{"formula": "Ca3Pd", "sg": "No. 63", "xc": "r2SCAN", "photon-energy span of the hyperbolic band [eV]": 0.00, "chroma in the L*a*b* color space": 15, "L* colour parameter": 85, "a* value": -3, "CIELAB b*": 15, "lowest of the three principal plasma energies [eV]": 2.33}
{"formula": "Ta2P", "sg": "No. 58", "xc": "r2SCAN", "photon-energy span of the hyperbolic band [eV]": 0.00, "chroma in the L*a*b* color space": 3, "L* colour parameter": 78, "a* value": 2, "CIELAB b*": 3, "lowest of the three principal plasma energies [eV]": 2.33}
{"formula": "BaCdPb3", "sg": "No. 107", "xc": "r2SCAN", "photon-energy span of the hyperbolic band [eV]": 0.45, "chroma in the L*a*b* color space": 2, "L* colour parameter": 81, "a* value": -1, "CIELAB b*": -1, "lowest of the three principal plasma energies [eV]": 1.73}
{"formula": "W2BeB2", "sg": "Immm", "xc": "r2SCAN", "photon-energy span of the hyperbolic band [eV]": 0.00, "chroma in the L*a*b* color space": 5, "L* colour parameter": 78, "a* value": 0.00, "CIELAB b*": 5, "lowest of the three principal plasma energies [eV]": 5.21}
{"formula": "CuBi", "sg": "No. 51", "xc": "r2SCAN", "photon-energy span of the hyperbolic band [eV]": 0.00, "chroma in the L*a*b* color space": 2, "L* colour parameter": 81, "a* value": 1, "CIELAB b*": -2, "lowest of the three principal plasma energies [eV]": 2.57}
{"formula": "SrMgPd", "sg": "No. 62", "xc": "r2SCAN", "photon-energy span of the hyperbolic band [eV]": 0.00, "chroma in the L*a*b* color space": 8, "L* colour parameter": 83, "a* value": 0.00, "CIELAB b*": 8, "lowest of the three principal plasma energies [eV]": 3.51}
{"formula": "Ba2Ag2I", "sg": "No. 166", "xc": "r2SCAN+rVV10", "photon-energy span of the hyperbolic band [eV]": 0.00, "chroma in the L*a*b* color space": 14, "L* colour parameter": 72, "a* value": 0.00, "CIELAB b*": 14, "lowest of the three principal plasma energies [eV]": 2.27}
{"formula": "Nb4Tc3Pd", "sg": "No. 229", "xc": "r2SCAN+rVV10", "photon-energy span of the hyperbolic band [eV]": 0.00, "chroma in the L*a*b* color space": 4, "L* colour parameter": 83, "a* value": -2, "CIELAB b*": 3, "lowest of the three principal plasma energies [eV]": 5.29}
{"formula": "SrCd5Zn2", "sg": "No. 71", "xc": "r2SCAN", "photon-energy span of the hyperbolic band [eV]": 0.00, "chroma in the L*a*b* color space": 2, "L* colour parameter": 86, "a* value": 1, "CIELAB b*": 2, "lowest of the three principal plasma energies [eV]": 5.43}
{"formula": "LuY2BeB5", "sg": "Amm2", "xc": "r2SCAN", "photon-energy span of the hyperbolic band [eV]": 0.00, "chroma in the L*a*b* color space": 14, "L* colour parameter": 72, "a* value": -4, "CIELAB b*": 13, "lowest of the three principal plasma energies [eV]": 4.37}
{"formula": "BaZnGe", "sg": "No. 194", "xc": "r2SCAN", "photon-energy span of the hyperbolic band [eV]": 0.00, "chroma in the L*a*b* color space": 9, "L* colour parameter": 69, "a* value": 7, "CIELAB b*": 6, "lowest of the three principal plasma energies [eV]": 1.14}
{"formula": "Mg2AgZn3", "sg": "P63/mmc", "xc": "r2SCAN", "photon-energy span of the hyperbolic band [eV]": 0.00, "chroma in the L*a*b* color space": 1, "L* colour parameter": 90, "a* value": 1, "CIELAB b*": 0.00, "lowest of the three principal plasma energies [eV]": 5.98}
{"formula": "C49 HfSi2", "sg": "Cmcm", "xc": "r2SCAN+rVV10", "photon-energy span of the hyperbolic band [eV]": 0.00, "chroma in the L*a*b* color space": 1, "L* colour parameter": 78, "a* value": 0.00, "CIELAB b*": 1, "lowest of the three principal plasma energies [eV]": 2.69}
{"formula": "KTlC4", "sg": "P-3m1", "xc": "r2SCAN", "photon-energy span of the hyperbolic band [eV]": 0.50, "chroma in the L*a*b* color space": 13, "L* colour parameter": 71, "a* value": -13, "CIELAB b*": 2, "lowest of the three principal plasma energies [eV]": 0.30}
{"formula": "Y4SbTe3", "sg": "No. 221", "xc": "r2SCAN", "photon-energy span of the hyperbolic band [eV]": 0.00, "chroma in the L*a*b* color space": 8, "L* colour parameter": 52, "a* value": -1, "CIELAB b*": -8, "lowest of the three principal plasma energies [eV]": 4.96}
{"formula": "Th2B", "sg": "No. 166", "xc": "r2SCAN", "photon-energy span of the hyperbolic band [eV]": 0.00, "chroma in the L*a*b* color space": 3, "L* colour parameter": 82, "a* value": 2, "CIELAB b*": 2, "lowest of the three principal plasma energies [eV]": 4.19}
{"formula": "YIrP", "sg": "No. 62", "xc": "r2SCAN", "photon-energy span of the hyperbolic band [eV]": 0.00, "chroma in the L*a*b* color space": 3, "L* colour parameter": 71, "a* value": 3, "CIELAB b*": 0.00, "lowest of the three principal plasma energies [eV]": 2.26}
{"formula": "VRuB3", "sg": "No. 63", "xc": "r2SCAN", "photon-energy span of the hyperbolic band [eV]": 0.00, "chroma in the L*a*b* color space": 3, "L* colour parameter": 78, "a* value": 2, "CIELAB b*": 2, "lowest of the three principal plasma energies [eV]": 2.93}
{"formula": "Li4Au2InGe", "sg": "No. 115", "xc": "r2SCAN", "photon-energy span of the hyperbolic band [eV]": 0.00, "chroma in the L*a*b* color space": 45, "L* colour parameter": 87, "a* value": -5, "CIELAB b*": 45, "lowest of the three principal plasma energies [eV]": 5.36}
{"formula": "Hf4CN3", "sg": "No. 166", "xc": "r2SCAN", "photon-energy span of the hyperbolic band [eV]": 0.00, "chroma in the L*a*b* color space": 45, "L* colour parameter": 92, "a* value": -7, "CIELAB b*": 44, "lowest of the three principal plasma energies [eV]": 6.23}
{"formula": "L12 Zr3In", "xc": "r2SCAN", "photon-energy span of the hyperbolic band [eV]": 0.00, "chroma in the L*a*b* color space": 3, "L* colour parameter": 80, "a* value": -2, "CIELAB b*": 2, "lowest of the three principal plasma energies [eV]": 3.75}
{"formula": "ZrCl", "sg": "No. 166", "xc": "r2SCAN+rVV10", "photon-energy span of the hyperbolic band [eV]": 0.00, "chroma in the L*a*b* color space": 6, "L* colour parameter": 66, "a* value": -1, "CIELAB b*": -6, "flat-surface absorptance averaged over the solar spectrum [%]": 65}
{"formula": "Ag4VO4", "sg": "No. 82", "xc": "r2SCAN+rVV10", "photon-energy span of the hyperbolic band [eV]": 0.59, "chroma in the L*a*b* color space": 10, "L* colour parameter": 54, "a* value": 1, "CIELAB b*": -10, "lowest of the three principal plasma energies [eV]": 1.08}
{"formula": "TaB", "sg": "Cmcm", "xc": "r2SCAN", "photon-energy span of the hyperbolic band [eV]": 0.00, "chroma in the L*a*b* color space": 8, "L* colour parameter": 78, "a* value": -1, "CIELAB b*": 8, "lowest of the three principal plasma energies [eV]": 4.42}
{"formula": "SrSn2Bi2", "sg": "No. 166", "xc": "r2SCAN", "photon-energy span of the hyperbolic band [eV]": 0.00, "chroma in the L*a*b* color space": 4, "L* colour parameter": 81, "a* value": -1, "CIELAB b*": -4, "flat-surface absorptance averaged over the solar spectrum [%]": 44}
{"formula": "BaIrIn4", "sg": "Pmma", "xc": "r2SCAN", "photon-energy span of the hyperbolic band [eV]": 0.00, "chroma in the L*a*b* color space": 4, "L* colour parameter": 81, "a* value": 0.00, "CIELAB b*": 4, "lowest of the three principal plasma energies [eV]": 2.76}
{"formula": "LiCa2Si3", "sg": "No. 69", "xc": "r2SCAN", "photon-energy span of the hyperbolic band [eV]": 0.06, "chroma in the L*a*b* color space": 4, "L* colour parameter": 70, "a* value": -3, "CIELAB b*": -3, "lowest of the three principal plasma energies [eV]": 1.56}
{"formula": "Ni5SiB2", "sg": "No. 140", "xc": "r2SCAN", "photon-energy span of the hyperbolic band [eV]": 0.00, "chroma in the L*a*b* color space": 11, "L* colour parameter": 80, "a* value": -3, "CIELAB b*": 10, "lowest of the three principal plasma energies [eV]": 3.17}
{"formula": "In2Te", "sg": "I4/mmm", "xc": "r2SCAN+rVV10", "photon-energy span of the hyperbolic band [eV]": 0.00, "chroma in the L*a*b* color space": 4, "L* colour parameter": 85, "a* value": -3, "CIELAB b*": 2, "lowest of the three principal plasma energies [eV]": 4.99}
{"formula": "CuIr2Te4", "sg": "P2/m", "xc": "r2SCAN", "photon-energy span of the hyperbolic band [eV]": 0.00, "chroma in the L*a*b* color space": 6, "L* colour parameter": 78, "a* value": -3, "CIELAB b*": 5, "lowest of the three principal plasma energies [eV]": 2.69}
{"formula": "CaMgB4", "sg": "No. 191", "xc": "r2SCAN", "photon-energy span of the hyperbolic band [eV]": 0.00, "chroma in the L*a*b* color space": 16, "L* colour parameter": 67, "a* value": 14, "CIELAB b*": 7, "lowest of the three principal plasma energies [eV]": 2.99}
{"formula": "BiSb2Te", "sg": "P-3m1", "xc": "r2SCAN", "photon-energy span of the hyperbolic band [eV]": 0.00, "chroma in the L*a*b* color space": 5, "L* colour parameter": 87, "a* value": 5, "CIELAB b*": -1, "lowest of the three principal plasma energies [eV]": 1.81}